Computed values

ZrGeSeTe3 (space group Cmc21), sheet, 2 layers
functional: DFT (LDA)
ionization energy: 4.99 eV

Al$_3$Ga$_2$As$_4$Sb (space group Imm2), (010)-oriented surface, slab thickness = 8.2 Å
functional: DFT (LDA)
ionization energy: 4.95 eV

scheelite-type KTcO4 (space group I41/a), (001) surface, 12.6 Å film
functional: DFT (LDA)
ionization energy: 7.69 eV

KICl$_2$ (potassium dichloroiodate) (space group P6$_3$/mmc), (11-20)-oriented surface, slab thickness = 5.0 Å
functional: DFT-HSE06
ionization energy: 6.97 eV